At the HSE06 ΔSCF level, a Si atom (bonded to 3 Si at 2.33 to 2.36 Å and 1 Ge at 2.43 Å; 0.9 Å into the Si0.75Ge0.25 from the interface) in a stack of SiO₂ on strained Si₀.₇₅Ge₀.₂₅(110) lattice-matched in plane to Si (remark: atoms' shifts narrowly missed their lab check; one small model of the interface; the frozen core made Si's shifts 12% too large in test molecules) shows a Si 2p XPS peak shift toward higher binding energy from the average position inside the Si₀.₇₅Ge₀.₂₅ of -0.19 eV. At the PBEsol ΔSCF on r2SCAN geometries level, the point defect B_{Si} in Si₂N₂O (Cmc2₁) (charge -1, atom: Si with 1 O at 1.63 Å and 3 N at 1.71 to 1.74 Å, 2.8 Å from the defect) (remark: such values missed their lab check; the frozen core may make Si's shifts 10 to 20% too large) shows a Si 2p BE shift vs. pristine crystal of -0.85 eV. At the HSE06 ΔSCF level, a Si atom (bonded to 2 O at 1.62 to 1.64 Å and 2 N at 1.72 to 1.74 Å; 1.2 Å into the amorphous SiO2 from the interface) in a stack of nitrided SiO₂ on (001) silicon (remark: atoms' shifts narrowly missed their lab check; one small model of the interface; the frozen core made Si's shifts 12% too large in test molecules; includes this model's interface dipole) shows a ΔE_B(Si 2p) referenced to the average line position inside the silicon of 3.23 eV. According to r2SCAN ΔSCF on HSE06 geometries, a Si atom (bonded to 3 N at 1.69 to 1.78 Å and 1 Si at 2.31 Å; 2.5 Å from the defect's centre; 1.2 Å into the amorphous Si3N4 from the interface) at an N vacancy (charge -1; 3.3 Å into the amorphous Si3N4 from the interface) in a stack of Si₃N₄-covered Si(001) (remark: atoms' shifts narrowly missed their lab check; one small model of the interface; the frozen core made Si's shifts 12% too large in test molecules) has a Si 2p core-level shift relative to the same atom in the defect-free structure of -1.64 eV. At the r2SCAN ΔSCF level, Si_{Al}-Nᵢ in wurtzite AlN (P6₃mc) (charge 0, atom: Si with 4 N at 1.65 to 1.77 Å, part of the defect) (remark: such values missed their lab check; the frozen core may make Si's shifts 10 to 20% too large) shows a Si 2p XPS chemical shift vs. Si on the Al site (q = +1) of -1.22 eV, an initial-state component of the Si 2p XPS chemical shift, referenced to silicon substituting for aluminum in the +1 charge state of -1.21 eV and a final-state relaxation contribution to the Si 2p BE shift (reference: Si on the Al sublattice at charge +1) of -0.01 eV. According to HSE06 ΔSCF on r2SCAN geometries, the point defect Vac_{C} in 4H-SiC (P6₃mc) (4H polytype, charge -2, on the C site with 4 Si at 1.89 Å, atom: Si with 3 C at 2.14 to 2.16 Å and 3 Si at 2.46 to 2.47 Å, 1.2 Å from the defect) (remark: such values missed their lab check; the frozen core may make Si's shifts 10 to 20% too large) has a Si 2p BE shift referenced to the same crystallographic site in the pristine host of -1.37 eV and a Si 2p XPS chemical shift vs. the mean of all silicon sites in the defect-free crystal of -1.35 eV. At the PBEsol ΔSCF on HSE06 geometries level, a Si atom (bonded to 4 O at 1.59 to 1.77 Å; 3.3 Å from the defect's centre; 2.0 Å into the amorphous SiO2 from the interface) at an O vacancy (charge +2; 1.2 Å into the amorphous Al2O3 from the interface) in a stack of amorphous Al2O3 on amorphous SiO2 (remark: atoms' shifts narrowly missed their lab check; one small model of the interface; includes a wider rearrangement of the stack; the frozen core made Si's shifts 12% too large in test molecules) shows a Si 2p core-level shift relative to the same atom in the defect-free structure of 2.38 eV, an initial-state term of ΔE_B(Si 2p) relative to the same atom in the defect-free model of 2.48 eV and a final-state contribution to the Si 2p core-level shift relative to the same atom without the defect of -0.10 eV. According to HSE06 ΔSCF, a Si atom (bonded to 4 O at 1.60 to 1.64 Å; 5.7 Å into the amorphous SiO2 from the interface) in a stack of amorphous SiO₂ with an amorphous HfO₂ overlayer (model #2) (remark: atoms' shifts narrowly missed their lab check; one small model of the interface; the frozen core made Si's shifts 12% too large in test molecules) has a Si 2p core-level shift with respect to the mean binding energy in the a-SiO₂ interior of 0.20 eV. At the HSE06 ΔSCF level, a Si atom (bonded to 4 Si at 2.33 to 2.37 Å; 1.9 Å into the Si from the Si/SiO2 interface at the channel's lower face) in a stack of La-doped HfO2/SiO2 on Si(001) (remark: atoms' shifts narrowly missed their lab check; one small model of the interface; the frozen core made Si's shifts 12% too large in test molecules) shows a ΔE_B(Si 2p) referenced to the average line position inside the silicon of -0.27 eV. At the r2SCAN ΔSCF on HSE06 geometries level, a Si atom (bonded to 3 O at 1.60 to 1.85 Å and 1 C at 1.82 Å; 2.7 Å from the defect's centre; 0.6 Å into the amorphous SiO2 from the interface) at an O vacancy (charge +1; spin moment 1 μB; 0.6 Å into the amorphous SiO2 from the interface) in a stack of 4H-SiC(112̄0)/SiO₂ interface structure (remark: atoms' shifts narrowly missed their lab check; one small model of the interface; the mean of any spin-split line; the frozen core made Si's shifts 12% too large in test molecules; includes this model's interface dipole) shows a ΔBE(Si 2p) vs. the interior average of defect-free 4H-SiC of 2.95 eV. According to r2SCAN ΔSCF on HSE06 geometries, a Si atom (bonded to 3 N at 1.81 to 1.83 Å and 1 Si at 2.44 Å; 1.8 Å from the defect's centre; 1.2 Å into the amorphous Si3N4 from the interface at the N face (000-1) of Al0.25Ga0.75N) at an N vacancy (charge -1; 1.8 Å into the amorphous Si3N4 from the interface at the N face (000-1) of Al0.25Ga0.75N) in a stack of Si₃N₄/Al₀.₂₅Ga₀.₇₅N system (polar Al₀.₂₅Ga₀.₇₅N orientations) (remark: atoms' shifts narrowly missed their lab check; one small model of the interface; the frozen core made Si's shifts 12% too large in test molecules) has a Si 2p core-level shift relative to the same atom in the defect-free structure of -1.24 eV. According to PBEsol ΔSCF on HSE06 geometries, a Si atom (bonded to 3 N at 1.69 to 1.73 Å and 1 O at 1.76 Å; 0.2 Å into the amorphous Si3N4 from the interface) in a stack of amorphous Si₃N₄ with an amorphous Al₂O₃ overlayer (remark: atoms' shifts narrowly missed their lab check; one small model of the interface; the frozen core made Si's shifts 12% too large in test molecules) has a Si 2p core-level shift with respect to the mean binding energy in the a-Si₃N₄ interior of 0.25 eV, an initial-state Si 2p CLS (vs. a-Si₃N₄ interior average) of 0.02 eV and a Si 2p binding-energy shift due to final-state effects (reference: average line inside the amorphous Si₃N₄ film) of 0.23 eV. At the r2SCAN ΔSCF on HSE06 geometries level, a Si atom (bonded to 1 O at 1.65 Å and 3 Si at 2.34 to 2.51 Å; 1.1 Å into the Si from the interface) in a stack of Si4O5N2 on Si(001) (remark: atoms' shifts narrowly missed their lab check; one small model of the interface; the frozen core made Si's shifts 12% too large in test molecules) shows a ΔE_B(Si 2p) referenced to the average line position inside the silicon of 1.05 eV. At the PBEsol ΔSCF on r2SCAN geometries level, the point defect Au_{Si} in quartz (SiO₂) (P3₂21) (charge -1, atom: Si with 4 O at 1.60 to 1.63 Å, 3.1 Å from the defect) (remark: such values missed their lab check; the frozen core may make Si's shifts 10 to 20% too large) shows a Si 2p BE shift vs. pristine crystal of -1.43 eV. According to r2SCAN ΔSCF, the point defect Zn_{Si} in β-Si₃N₄ (charge -2, atom: Si with 4 N at 1.65 to 1.75 Å, 2.9 Å from the defect) (remark: such values missed their lab check; the frozen core may make Si's shifts 10 to 20% too large) has a Si 2p BE shift vs. pristine crystal of -1.47 eV, an initial-state contribution to the Si 2p core-level shift relative to the perfect crystal of -1.47 eV and a final-state contribution to the Si 2p core-level shift relative to the perfect crystal of 0.00 eV. According to HSE06 ΔSCF, a Si atom (bonded to 1 O at 1.66 Å and 3 Si at 2.33 to 2.45 Å; 0.6 Å into the Si from the Si/SiO2 interface at the channel's upper face) in a stack of Al₂O₃-on-SiO₂ dielectric stack on the (001) surface of silicon (remark: atoms' shifts narrowly missed their lab check; one small model of the interface; the frozen core made Si's shifts 12% too large in test molecules) has a ΔE_B(Si 2p) referenced to the average line position inside the silicon of 1.03 eV. At the HSE06 ΔSCF on r2SCAN geometries level, the point defect Liᵢ in Si-I (charge +1, atom: Si with 4 Si at 2.34 to 2.40 Å and 1 Li at 2.44 Å, 2.4 Å from the defect) (remark: such values missed their lab check; one k-point can split like atoms by about 0.3 eV; the frozen core may make Si's shifts 10 to 20% too large) shows a Si 2p BE shift vs. pristine crystal of 0.51 eV. According to r2SCAN ΔSCF on HSE06 geometries, a Si atom (bonded to 4 O at 1.61 to 1.62 Å; 6.4 Å into the amorphous SiO2 from the interface) in a stack of a-SiO₂/(001) β-Ga₂O₃ heterostructure (remark: atoms' shifts narrowly missed their lab check; one small model of the interface; the frozen core made Si's shifts 12% too large in test molecules) has a Si 2p core-level shift with respect to the mean binding energy in the a-SiO₂ interior of -0.12 eV. According to PBEsol ΔSCF on HSE06 geometries, a Si atom (bonded to 2 N at 1.80 to 1.98 Å and 1 Si at 2.34 Å; 1.4 Å from the defect's centre; 4.2 Å into the amorphous Si3N4 from the interface at the Ga face (0001) of GaN) at an N vacancy (charge -1; 5.1 Å into the amorphous Si3N4 from the interface at the Ga face (0001) of GaN) in a stack of Si₃N₄/GaN system (polar GaN orientations) (remark: atoms' shifts narrowly missed their lab check; one small model of the interface; includes a wider rearrangement of the stack; the frozen core made Si's shifts 12% too large in test molecules; not converged with the cell's size) has a Si 2p core-level shift relative to the same atom in the defect-free structure of -2.69 eV and an initial-state term of ΔE_B(Si 2p) relative to the same atom in the defect-free model of -2.23 eV. At the HSE06 ΔSCF on r2SCAN geometries level, the point defect Hg_{Si} in zinc-blende Si₀.₅Ge₀.₅ (an ordered alloy, charge -2, atom: Si with 4 Ge at 2.37 to 2.41 Å, 3.9 Å from the defect) (remark: such values missed their lab check; one k-point can split like atoms by about 0.3 eV; the frozen core may make Si's shifts 10 to 20% too large) shows a Si 2p BE shift vs. pristine crystal of -0.59 eV. According to PBEsol ΔSCF on r2SCAN geometries, Si on As's site in zinc-blende GaAs (F-43m) (charge -1, atom: Si with 4 Ga at 2.37 to 2.38 Å, part of the defect) (remark: such values missed their lab check; one k-point can split like atoms by about 0.3 eV; the frozen core may make Si's shifts 10 to 20% too large; less sure, as charge may have moved towards the hole) has a Si 2p XPS chemical shift vs. Si on the Ga site (q = +1) of -2.69 eV. At the HSE06 ΔSCF on r2SCAN geometries level, F on O's site next to Si on Hf's site in HfZrO4 (Pc) (polar orthorhombic phase, Hf and Zr in alternate (001) planes, charge -1, on the O site with 2 Hf at 2.13 to 2.25 Å and 2 Zr at 2.13 to 2.26 Å, atom: Si with 3 O at 1.73 to 1.80 Å, part of the defect) (remark: such values missed their lab check; the frozen core may make Si's shifts 10 to 20% too large) shows a Si 2p XPS chemical shift vs. Si on the Hf site (q = 0) of -2.89 eV. At the PBEsol ΔSCF on HSE06 geometries level, a Si atom (bonded to 4 O at 1.60 to 1.65 Å; 1.2 Å into the amorphous SiO2 from the interface) in a stack of amorphous Y2O3 on amorphous SiO2 (remark: atoms' shifts narrowly missed their lab check; one small model of the interface; the frozen core made Si's shifts 12% too large in test molecules) shows a Si 2p core-level shift with respect to the mean binding energy in the a-SiO₂ interior of -0.57 eV, an initial-state Si 2p CLS (vs. a-SiO₂ interior average) of -0.32 eV and a Si 2p binding-energy shift due to final-state effects (reference: average line inside the amorphous SiO₂ film) of -0.25 eV. At the PBEsol ΔSCF on HSE06 geometries level, a Si atom (bonded to 3 O at 1.61 to 1.65 Å and 1 Si at 2.42 Å; 1.4 Å from the defect's centre; 5.1 Å into the amorphous SiO2 from the interface at the Ga face (0001) of GaN) at an O vacancy (charge 0; 4.4 Å into the amorphous SiO2 from the interface at the Ga face (0001) of GaN) in a stack of SiO₂/GaN system (polar GaN orientations) (remark: atoms' shifts narrowly missed their lab check; one small model of the interface; the frozen core made Si's shifts 12% too large in test molecules) shows a Si 2p core-level shift relative to the same atom in the defect-free structure of -0.63 eV, an initial-state term of ΔE_B(Si 2p) relative to the same atom in the defect-free model of -0.13 eV and a final-state contribution to the Si 2p core-level shift relative to the same atom without the defect of -0.50 eV.